- PrSO4Cl (space group P2_1/c): r2SCAN Pr-projected ⟨ω_ph⟩ 125 cm^-1, S-projected ⟨ω_ph⟩ 691 cm^-1, Cl-projected ⟨ω_ph⟩ 183 cm^-1, O-projected ⟨ω_ph⟩ 507 cm^-1
- ScPtBiO6 (space group P4_2nm): r2SCAN Bi-projected ⟨ω_ph⟩ 151 cm^-1, Pt-projected ⟨ω_ph⟩ 200 cm^-1, Sc-projected ⟨ω_ph⟩ 272 cm^-1, O-projected ⟨ω_ph⟩ 441 cm^-1
- Zn6Sr4F19 (space group I23): r2SCAN Sr-projected ⟨ω_ph⟩ 121 cm^-1, Zn-projected ⟨ω_ph⟩ 174 cm^-1, F-projected ⟨ω_ph⟩ 245 cm^-1
- RuZnSbO6 (space group P4_2nm): r2SCAN Zn-projected ⟨ω_ph⟩ 179 cm^-1, Ru-projected ⟨ω_ph⟩ 267 cm^-1, Sb-projected ⟨ω_ph⟩ 225 cm^-1, O-projected ⟨ω_ph⟩ 456 cm^-1
- Fe2LiKCs4F12 (space group R-3m): r2SCAN+U Cs-projected ⟨ω_ph⟩ 59 cm^-1, K-projected ⟨ω_ph⟩ 165 cm^-1, Li-projected ⟨ω_ph⟩ 349 cm^-1, Fe-projected ⟨ω_ph⟩ 281 cm^-1, F-projected ⟨ω_ph⟩ 247 cm^-1
- phase Egg (AlSiO4H): r2SCAN Al-projected ⟨ω_ph⟩ 436 cm^-1, H-projected ⟨ω_ph⟩ 1700 cm^-1, Si-projected ⟨ω_ph⟩ 515 cm^-1, O-projected ⟨ω_ph⟩ 566 cm^-1
- TaOBr3 (space group C2/m): r2SCAN+rVV10 Ta-projected ⟨ω_ph⟩ 151 cm^-1, O-projected ⟨ω_ph⟩ 423 cm^-1, Br-projected ⟨ω_ph⟩ 121 cm^-1
- MgNi3C (space group Pm-3m): r2SCAN Mg-projected ⟨ω_ph⟩ 259 cm^-1, Ni-projected ⟨ω_ph⟩ 159 cm^-1, C-projected ⟨ω_ph⟩ 587 cm^-1
- Sn3PtBa (space group I4mm): r2SCAN Ba-projected ⟨ω_ph⟩ 81 cm^-1, Pt-projected ⟨ω_ph⟩ 95 cm^-1, Sn-projected ⟨ω_ph⟩ 113 cm^-1
- Fe(C3H6O)2(SCN)2 (space group P-1): r2SCAN+rVV10 N-projected ⟨ω_ph⟩ 569 cm^-1, H-projected ⟨ω_ph⟩ 1596 cm^-1, Fe-projected ⟨ω_ph⟩ 171 cm^-1, C-projected ⟨ω_ph⟩ 779 cm^-1, O-projected ⟨ω_ph⟩ 484 cm^-1, S-projected ⟨ω_ph⟩ 235 cm^-1
- CuLaBaTe3 (space group P2_1/m): r2SCAN+rVV10 Ba-projected ⟨ω_ph⟩ 81 cm^-1, La-projected ⟨ω_ph⟩ 104 cm^-1, Cu-projected ⟨ω_ph⟩ 89 cm^-1, Te-projected ⟨ω_ph⟩ 96 cm^-1
- ZrRuI6 (space group P31m): r2SCAN+rVV10 Zr-projected ⟨ω_ph⟩ 157 cm^-1, Ru-projected ⟨ω_ph⟩ 168 cm^-1, I-projected ⟨ω_ph⟩ 91 cm^-1
- MoLaSr2O6 (space group P2_1/c): r2SCAN+U Sr-projected ⟨ω_ph⟩ 128 cm^-1, La-projected ⟨ω_ph⟩ 140 cm^-1, Mo-projected ⟨ω_ph⟩ 245 cm^-1, O-projected ⟨ω_ph⟩ 360 cm^-1
- Be2GeSiP4 (space group I-4): r2SCAN Be-projected ⟨ω_ph⟩ 511 cm^-1, Ge-projected ⟨ω_ph⟩ 207 cm^-1, Si-projected ⟨ω_ph⟩ 367 cm^-1, P-projected ⟨ω_ph⟩ 321 cm^-1
- MnYO3 (space group P6_3cm): r2SCAN+U Y-projected ⟨ω_ph⟩ 198 cm^-1, Mn-projected ⟨ω_ph⟩ 252 cm^-1, O-projected ⟨ω_ph⟩ 428 cm^-1
- BaMoB2O6 (space group P-1): r2SCAN+U Ba-projected ⟨ω_ph⟩ 88 cm^-1, Mo-projected ⟨ω_ph⟩ 247 cm^-1, B-projected ⟨ω_ph⟩ 892 cm^-1, O-projected ⟨ω_ph⟩ 480 cm^-1